Computed values

Calculations on sinoite (N2OSi2) with GGA-PBEsol yield an ε_inf of 3.41, a lowest optical phonon frequency ω_opt(Γ) of 178 cm⁻¹, a wavenumber of the highest vibrational mode at the Brillouin zone center with TO–LO splitting of 1197 cm⁻¹ and a mean polar phonon frequency of 563 cm⁻¹. Calculations on AsCuTe in No. 62 with rev-vdW-DF2 yield a density of 5.89 g/cm^3, an energy relative to competing phases of 17 meV atom⁻¹ and a DOS(E_F) of 0.21 per eV per atom. Calculations on LaVN3 in P1 with r2SCAN meta-GGA yield a high-frequency dielectric constant ε_∞ (r2SCAN) of 10.38. With r2SCAN meta-GGA, we obtain for the (010) facet of YInSn2 intermetallic in No. 65 a surface energy γ of 0.60 J/m². With r²SCAN+U, we obtain for FeMg3O8Si2 in No. 26 a bulk elastic modulus of 135 GPa. Experimentally, Mg1.50Fe0.50SiO4 (alloy, wadsleyite, Imma) has a bulk modulus of 173 GPa (298 K). With r²SCAN+U, we obtain for BCrO4Sr in No. 62 a calculated smallest direct band-gap energy E_g,dir of 2.24 eV. With r²SCAN+rVV10, we obtain for MgPtGa4 intermetallic in No. 140 an average volume per atom of 17.4 Å3/atom. With r2SCAN meta-GGA, we obtain for InAl2N3 in Cmc21 (gap: HSE06, wavelength: 589, thickness: 500) a calculated Kane parameter E_p for the transition across the lowest direct bandgap of 3.01 eV. Calculations on Ba3La4O9 in R3 with MPB, on r²SCAN with the gap of HSE06 yield a minimum pitch between two waveguides at 532 nm of 1012 nm. Calculations on K2Sb4O11 in C2/m with r²SCANh yield a total magnetic moment per atom of 0.00 μ_B/atom. With r2SCAN meta-GGA, we obtain for Bi2TiO5 in Cmc21 an enthalpy of formation of -2.08 eV per atom. Calculations on Zr3InC2 (zirconium indium carbide) in No. 194 with r2SCAN meta-GGA yield an average volume per atom of 16.6 Å3/atom. With r²SCAN+rVV10, we obtain for the (110) surface of antifluorite Rb2O in Fm-3m a surface energy γ of 0.37 J/m². Calculations on YNi2Ga5 intermetallic in No. 71 with r2SCAN meta-GGA yield a total magnetic moment per atom of 0.00 μ_B/atom. Calculations on antiperovskite AlCTi3 (no spin) with r2SCAN meta-GGA yield an enthalpy of formation of -0.67 eV per atom. With r2SCAN meta-GGA, we obtain for Nb3Ga2 in P4/mbm a calculated E_gap of 0.00 eV. With r2SCAN meta-GGA, we obtain for the (001) facet of SnIrSe (tin iridium selenide) in No. 14 a work function φ of 4.81 eV. With r2SCAN meta-GGA, we obtain for Na4Zn3S5 in Pnma a modulus of rigidity (G) of 26 GPa and a modulus of elasticity of 67 GPa. With r²SCAN+rVV10, we obtain for BeCu2SiTe4 in No. 121 (remark: without LO-TO splitting) a highest-frequency Γ mode without LO–TO splitting of 468 cm⁻¹. With Boltzmann transport with scattering in proportion to the density of states (r²SCAN's bands fitted to HSE06's, with spin-orbit coupling), we obtain for Na2ZnPtO4 (sodium zinc platinum oxide) in No. 13 (temperature: 600, bands: hse06, doping: 19) a Seebeck coefficient at 600 K and an electron concentration of 10¹⁹ cm⁻³ (scattering rate proportional to the DOS) of -442 μV K⁻¹ and a Seebeck coefficient at 600 K and a hole concentration of 10¹⁹ cm⁻³ (scattering rate proportional to the DOS) of 488 μV K⁻¹. With PBEsol, with the gap widened to HSE06's, we obtain for zincblende BeTe a high-frequency dielectric constant with the band gap corrected to the HSE06 value of 6.7 and a total (electronic + ionic) dielectric constant with the gap shifted to that of HSE06 of 7.9. Calculations on TaWS4 (tantalum tungsten sulfide) in No. 187 with rev-vdW-DF2 yield an average volume per atom of 18.5 Å3/atom. Calculations on SSb4Sc5 in No. 166 with r²SCAN+rVV10 yield a bulk elastic modulus of 77 GPa. With HSE06 with independent particles, at long wavelengths, we obtain for YCuTe2 (yttrium copper telluride) in No. 156 (wavelength: 248) a HSE06 independent-particle refractive index in the long-wavelength limit of 3.03 and a long-wavelength birefringence in the independent-particle approximation with HSE06 bands of 0.011.